Simulation summary

- VTaS4 (P2/c): HSE06 formation energy -0.91 eV per atom
- Cd3Zn4Te7 (Cm): r²SCAN+SOC (remark: doubtful: it includes the strain energy of another functional's geometry) formation energy -0.55 eV per atom
- Y2CuAgSe4 (C2/m), C2/m order with 100% unlike pairs: MACE-MPA-0 (machine-learned potential) formation energy -1.21 eV per atom
- W2Ti3C5 (R-3m): PBEsol formation energy -0.54 eV per atom
- Ag2HgSiS3Te (Cm): PBEsol formation energy -0.26 eV per atom
- Hg7Se6Te (R3m): mBEEF (remark: doubtful: it includes the strain energy of another functional's geometry) formation energy -0.21 eV per atom
- Y3As2Bi (P-3m1), P3m1 order with 33% unlike pairs: WC (remark: doubtful: it includes the strain energy of another functional's geometry) formation energy -1.37 eV per atom
- Ir2CoAl2 (I4/mmm): HSE06 formation energy -0.69 eV per atom
- Hf2Cu6C (Fm-3m): LDA (remark: doubtful: it includes the strain energy of another functional's geometry) formation energy 0.30 eV per atom
- Ag2SiSe3 (Cc): r²SCAN formation energy -0.31 eV per atom
- VMnCoNi (Pmmm): RPA@PBEsol (remark: doubtful: it includes the strain energy of another functional's geometry) formation energy -0.12 eV per atom
- Co4Fe3Ni (P-4m2): HSE06 formation energy -0.14 eV per atom
- ordered In0.5Ga0.5BN2 (P1): MACE-MPA-0 (machine-learned potential) formation energy -0.23 eV per atom
- MgZrPd2 (I4mm): r²SCAN formation energy -0.68 eV per atom
- MnAl6Ge2 (P-62m): HSE06 (remark: doubtful: it includes the strain energy of another functional's geometry) formation energy 0.13 eV per atom
- MoZrN2 (P-6m2): LDA (remark: doubtful: it includes the strain energy of another functional's geometry) formation energy -1.48 eV per atom
- Zn2Al2N2SO (Pm): PBEsol formation energy -1.15 eV per atom
- W5Ir (Cmmm): SevenNet-l3i5 (machine-learned potential) formation energy 0.00 eV per atom
- Sc3Ga2Al3P8 (Cmm2): PBEsol formation energy -0.60 eV per atom
- ordered Cs2CuP0.5Sb0.5 (Amm2): PBEsol formation energy -0.31 eV per atom
- ScMnGe (I4/mmm): optPBE-vdW formation energy -0.53 eV per atom
- MnGe4Se5 (Immm): SevenNet-l3i5 (machine-learned potential) formation energy -0.21 eV per atom
- Ga2AlNP2 (P3m1): SevenNet-0 (machine-learned potential) formation energy -0.33 eV per atom
- Ti3Ga4 (Immm): PET-OMat-S (machine-learned potential) formation energy -0.38 eV per atom
- TlPbBr3 (Pnma): SevenNet-0 (machine-learned potential) formation energy -1.04 eV per atom
- Y2Ag2Al3 (C2/m): vdW-DF3-opt2 (remark: doubtful: it includes the strain energy of another functional's geometry) formation energy -0.44 eV per atom
- ordered AgGe0.5Si0.5Te2 (Fmm2): PBEsol+D3(BJ) (remark: doubtful: it includes the strain energy of another functional's geometry) formation energy 0.12 eV per atom
- CrTiH5 (Immm): r²SCAN+rVV10 (remark: doubtful: it includes the strain energy of another functional's geometry) formation energy 0.06 eV per atom
- CuZn5O6 (P3m1): BLYP (remark: doubtful) formation energy -1.41 eV per atom
- copper(I) telluride (Cmcm): r²SCAN+D3(BJ) formation energy 0.05 eV per atom; vs lab value: Cu2Te (phase not stated): formation enthalpy = -41.8 kJ/mol (298.15 K)
- Ba2Sc2Sn2O (I4/mmm): r²SCAN formation energy -1.51 eV per atom
- KRuBi2O6 (R3): r²SCAN (remark: doubtful: it includes the strain energy of another functional's geometry) formation energy -1.29 eV per atom